| Crystal | Space group | System | measured | Functional | Result |
|---|---|---|---|---|---|
| Zr$_3$NbTi$_2$Ge$_4$ | No. 38 | - | - | SCAN | near-Fermi-level density of states (DOS, window half-width ≈ 0.2 eV) 0.791 states/eV per atom |
| UGeSe | No. 139 | uniaxial strain ε = +1% along [001] | unstrained UGeSe (UGeTe type, I4/mmm): ordered moment = 0.3 μB (for U) | HSE | near-Fermi-level density of states (DOS, window half-width ≈ 0.2 eV) 0.180 states/eV per atom; spin polarization around the Fermi energy 7.94 %; largest on-site spin moment 1.947 Bohr magnetons |
| La4As2SSe2 | C2/m | +1% uniaxial strain along [010] | - | GGA-PBEsol | near-Fermi-level density of states (DOS, window half-width ≈ 0.2 eV) 0.379 states/eV per atom; strain energy per atom 0.544 meV/atom; tension-positive uniaxial stress 0.672 GPa |
| orthorhombic Ni2PdAgIn2 intermetallic | No. 38 | - | - | BEEF-vdW | near-Fermi-level density of states (DOS, window half-width ≈ 0.2 eV) 0.470 states/eV per atom |
| MnNiGa2 | P4/mmm | on the lattice of MnPdGa2 | - | WC | near-Fermi-level density of states (DOS, window half-width ≈ 0.2 eV) 0.520 states/eV per atom; avg. Fermi velocity v$_F$ 3.638 10⁵ m/s; spin polarization around the Fermi energy -8.90 %; largest on-site spin moment 2.506 Bohr magnetons; MAE (positive for easy axis) 0.128 meV/atom; E$_{MCA}$/V (easy axis positive) 1.501 MJ/m³ |
| Ta$_2$N | No. 162 | uniaxial strain ε = +2.4% along [1$\bar{1}$00] | - | rev-vdW-DF2 | near-Fermi-level density of states (DOS, window half-width ≈ 0.2 eV) 0.366 states/eV per atom |
| Au$_2$CdGeS$_3$Te | No. 8 | - | - | GGA-PBEsol | near-Fermi-level density of states (DOS, window half-width ≈ 0.2 eV) 0.070 states/eV per atom |
| WMoSi$_3$C$_5$ | No. 160 | (0001)-plane biaxial strain: -1.5% | - | MN15-L | near-Fermi-level density of states (DOS, window half-width ≈ 0.2 eV) 0.319 states/eV per atom |
| RuNi2Pt2Pd | P4/mmm | -1% biaxial strain in the (001) plane | - | WC | near-Fermi-level density of states (DOS, window half-width ≈ 0.2 eV) 1.516 states/eV per atom; spin polarization around the Fermi energy -35.57 %; largest on-site spin moment 0.541 Bohr magnetons |
| La$_2$TiZnAs$_2$O$_2$ | No. 115 | - | - | GGA-PBEsol | near-Fermi-level density of states (DOS, window half-width ≈ 0.2 eV) 0.531 states/eV per atom; isotropic shear modulus μ (Hill approximation) 44.47 GPa; VRH Young's modulus 113.4 GPa; C11 163.5 GPa; C12 57.38 GPa; C13 54.38 GPa |
| Sc$_2$CoSn | No. 123 | - | - | MGGAC | near-Fermi-level density of states (DOS, window half-width ≈ 0.2 eV) 0.459 states/eV per atom; avg. Fermi velocity v$_F$ 4.718 10⁵ m/s; spin polarization around the Fermi energy 5.64 % |
| MnCo$_4$Pt | No. 10 | uniaxial strain ε = +4.5% along [100] | - | GGA-PBEsol | near-Fermi-level density of states (DOS, window half-width ≈ 0.2 eV) 0.982 states/eV per atom; spin polarization around the Fermi energy -42.54 %; largest on-site spin moment 2.824 Bohr magnetons; tension-positive uniaxial stress 12.62 GPa |